Calculated properties

At the BEEF-vdW level, CaLa2CBi (P4/mmm, No. 123) shows a density of states within about 0.4 eV of the Fermi level of 0.555 states/eV per atom.
At the GW (G0W0@r2SCAN) level, pyrite-type GeN2 shows a calculated widest gap near the Fermi level of 4.004 eV and a calculated gap between filled and empty levels of 4.004 eV.
According to PET-OMAD-S (machine-learned potential), a neutral Se vacancy (next to 1 Ti and 2 Zr) in a sheet of ZrTi2Se6 (27-atom cell, from the pure elements) has a formation energy of 2.29 eV.
At the PBEsol+DMFT level, Ge substituting for Co in Co2FeSi (Fm-3m) (1 in 16) shows a largest lasting moment of a d shell in the paramagnet of 2.489 μB and a largest instantaneous moment of a d shell of 2.699 μB.
At the HSE level, a neutral Sn-on-Si antisite (site 1 of 3) in SnSi7Ge8 (P3m1) (32-atom cell, from the pure elements) (remark: doubtful: it includes the strain energy of another functional's geometry) shows a formation energy of 0.28 eV.
According to r²SCAN, the point defect V(S)[0] in ordered In0.5Ga0.5S (I4/mcm, No. 140) (32 atoms/cell) has a density of states within about 0.4 eV of the Fermi level of 0.088 states/eV per atom.
According to HSE, a (110)-oriented surface of La2OSe2 (Cmc21, No. 36) (film 16.1 angstroms in thickness) has an ionization energy of 5.43 eV.
According to vdW-DF-C09, Zr2NiGe2 (C2/m, No. 12) has a density of states within about 0.4 eV of the Fermi level of 0.528 states/eV per atom.